Simulation summary

r²SCAN on HSE06 geometries gives the V_{O}-C_{O} associate in baddeleyite-type HfO₂ (charge +1, spin 1/2, on the O site with 4 Hf at a mean 2.20 Å and the O site with 3 Hf at a mean 2.08 Å, about C1 symmetry, nucleus: Hf with 6 O at 2.05 to 2.28 Å and 1 C at 2.37 Å, 2.37 Å from the atom with the most spin) (remark: this charge is never the stable one; the isotropic part lacks core polarization) an isotropic ¹⁷⁷Hf hyperfine coupling a of 25.0 MHz and an axial ¹⁷⁷Hf hyperfine coupling b (A∥ = a + 2b) of 5.39 MHz.
PBEsol on HSE06 geometries predicts that a Fe_{Hf} center in monoclinic ordered Hf₀.₅Zr₀.₅O₂ (#7) (polar orthorhombic phase, Hf and Zr in alternate (001) planes, charge 0, spin 3, about C1 symmetry, nucleus: Hf with 7 O at 2.02 to 2.31 Å, 4.0 Å from the atom with the most spin) (remark: hardly checked against measurements for such a metal; a lower, rearranged state exists; not a gapped ground state in this method; the isotropic part lacks core polarization) has an isotropic ¹⁷⁷Hf hyperfine coupling a of -1.32 MHz and an axial ¹⁷⁷Hf hyperfine coupling b (A∥ = a + 2b) of -0.03 MHz.
PBEsol on HSE06 geometries gives Hf on Si's site next to a vacancy of O in alpha-quartz SiO2 (P3221) (charge -1, spin 1/2, about C1 symmetry, nucleus: Hf with 3 O at 1.96 to 1.97 Å and 1 Si at 2.62 Å, part of the defect and with the most spin) (remark: hardly checked against measurements for such a metal; a lower, rearranged state exists; the orbital term is left out, and may be large; the isotropic part lacks core polarization) an isotropic ¹⁷⁷Hf hyperfine coupling a of 40.9 MHz and an axial ¹⁷⁷Hf hyperfine coupling b (A∥ = a + 2b) of 18.7 MHz.
r²SCAN on HSE06 geometries predicts that a V_{O} center in zircon-type HfSiO₄ (charge -3, spin 1/2, about Cs symmetry, nucleus: Hf with 6 O at 2.20 to 2.74 Å, 1 Si at 2.53 Å and 1 Hf at 3.06 Å, with the most spin) (remark: hardly checked against measurements for such a metal; the state is in doubt; the orbital term is left out, and may be large; the isotropic part lacks core polarization) has an isotropic ¹⁷⁷Hf hyperfine coupling a of -35.8 MHz and an axial ¹⁷⁷Hf hyperfine coupling b (A∥ = a + 2b) of 9.07 MHz.